DFT results

[HSE06 with spin–orbit coupling] Mo2SeS3 (space group P3m1): intrinsic c-axis thermopower at 600 K = 964 uV/K, intrinsic c-axis thermopower at 900 K = 338 uV/K
[r2SCAN+U] MnBi2TeO8 (space group C2/m): atomic volume = 13.6 Å³ per atom
[r2SCAN with HSE06 band edges] ScVO4 (space group Cmcm), Co on Sc's site (remark: further charges may be stable): transition level ε(+1/+2) measured from the VBM = 0.63 eV
[r2SCAN+rVV10 with HSE06 band edges] R-3m Bi2Te3(0001) on P4/nmm WO3(001): VBO (Bi2Te3 relative to WO3) = 1.83 eV, CBO (Bi2Te3 relative to WO3) = 0.25 eV
[HSE06] Al3GaN4 (space group Pm), carbon replacing nitrogen, site 1a at 0.39 0 1.0: acceptor ionization energy (-1/0) = 1.48 eV, transition level ε(-1/0) measured down from the CBM = 3.45 eV
[r2SCAN] CrMn2Ir (space group P4/mmm), 193Ir Mössbauer spectrum: quadrupole splitting ΔEQ of Ir = 1.92 mm/s, Ir-site Vzz = 12.5 ×10²¹ V/m², η of the EFG at Ir = 0.00
[r2SCAN] Al5IrY (space group P4/mmm): Ir-site Vzz = 6.23 ×10²¹ V/m², η of the EFG at Ir = 0.00, absolute value of the nuclear quadrupole coupling constant of iridium = 123 MHz, Ir NQR frequency ν_NQR (highest line) = 61.5 MHz
[r2SCAN] Cu2Au2Ga (space group C2/c): absolute value of the nuclear quadrupole coupling constant of gold = 157 MHz, Au NQR frequency ν_NQR (highest line) = 82.5 MHz
[r2SCAN with HSE06 band edges] TiHfO4 (space group I41/a), oxygen interstitial: number of unpaired electrons in the +2 charge state = 0.00, number of unpaired electrons in the +1 charge state = 1, number of unpaired electrons in the 0 charge state = 0.00, number of unpaired electrons in the -2 charge state = 0.00
[r2SCAN] Ir2TiZrLa (space group I-4m2): Ir-site Vzz = -22.4 ×10²¹ V/m², η of the EFG at Ir = 0.24, absolute value of the nuclear quadrupole coupling constant of iridium = 442 MHz, Ir NQR frequency ν_NQR (highest line) = 223 MHz
[r2SCAN] Zn5Au2Pd2 (space group P-1): absolute value of the nuclear quadrupole coupling constant of gold = 85.1 MHz, Au NQR frequency ν_NQR (highest line) = 43.8 MHz
[r2SCAN with HSE06 band edges] Hf2ON2 (space group P1), O on N's site, site 1a at 0.5 0.26 0.03, in the growth that favours it most (remark: further charges may be stable): ΔEf(q = +1) with the Fermi energy at the VBM = -1.95 eV
[r2SCAN] Bi2Te2O5(TeO3)2 (space group P21/c): electron Fröhlich coupling constant = 3.79, polaronic binding energy of a conduction electron = 171 meV, e⁻ polaron eff. mass = 4.0 m_0, αh = 6.86
[r2SCAN with HSE06 band edges] wurtzite-derived CdGeN2, iron replacing germanium, in equilibrium with the phases into which the crystal would decompose (remark: further charges may be stable): ΔEf(q = +3) with the Fermi energy at the VBM = -0.02 eV, ΔEf(q = +2) with the Fermi energy at the VBM = -0.22 eV
[r2SCAN] PdCa3Ba (space group Pm-3m): η of the EFG at Ca = 0.00
[r2SCAN] Sn3AuY5 (space group P63/mcm): Au-site Vzz = -16.1 ×10²¹ V/m², η of the EFG at Au = 0.00, absolute value of the nuclear quadrupole coupling constant of gold = 213 MHz, Au NQR frequency ν_NQR (highest line) = 107 MHz
[r2SCAN+U+rVV10 shifted to the HSE06 gap] FeO3 (space group C2/m): static refractive index n(0) = 2.18, optical permittivity ε_opt = 4.89, refractive index at 589 nm = 2.39, static electronic birefringence = 0.863, optical anisotropy Δn (589 nm) = 1.130, Abbe value = 5.9
[r2SCAN] Bi3Se5O14F (space group P21): electron Fröhlich coupling constant = 5.20, polaronic binding energy of a conduction electron = 266 meV
[r2SCAN] IrYGe (space group P4/nmm): Ir-site Vzz = -5.74 ×10²¹ V/m², η of the EFG at Ir = 0.00, absolute value of the nuclear quadrupole coupling constant of iridium = 113 MHz, Ir NQR frequency ν_NQR (highest line) = 56.6 MHz
[r2SCAN] Cr2Y2Ge2C (space group C2/m): antiferromagnetic-to-paramagnetic transition temperature = 886 K, Curie-Weiss temperature θCW = -22 K, slowest magnon speed = 53 km s⁻¹
[r2SCAN with spin–orbit coupling] CoFe2Mn (space group I4/mmm): orbital moment per Mn atom (M ∥ c) = 0.015 Bohr magnetons, orbital moment per Fe atom (M ∥ c) = 0.053 Bohr magnetons, manganese orbital moment m_orb for S ∥ a = 0.013 Bohr magnetons, iron orbital moment m_orb for S ∥ a = 0.048 Bohr magnetons
[r2SCAN+rVV10] Sr8AuBi5 (space group I-4), 197Au Mössbauer spectrum: quadrupole splitting ΔEQ of Au = -0.41 mm/s, Au-site Vzz = -3.82 ×10²¹ V/m², η of the EFG at Au = 0.00
[r2SCAN] RbAu4In2 (space group I4/mcm), 197Au Mössbauer spectrum: quadrupole splitting ΔEQ of Au = -2.42 mm/s, Au-site Vzz = -20.0 ×10²¹ V/m², η of the EFG at Au = 0.95
[r2SCAN] Au2La3N (space group C2/c), gold-197 Mössbauer spectra: quadrupole splitting ΔEQ of Au = 3.14 mm/s, Au-site Vzz = 29.5 ×10²¹ V/m², η of the EFG at Au = 0.14